Calculated properties

Q: What does PET-MAD-S 1.6 (machine-learned potential) give for Hf2Ta2Te3SSe4 in #8 (remark: doubtful: it includes the strain energy of another functional's geometry)?
A: The energy of mixing ΔE_mix (reference states: HfTaS2Se2 and HfTaTe2Se2, both in space group P2/m) is 2.069 meV/atom.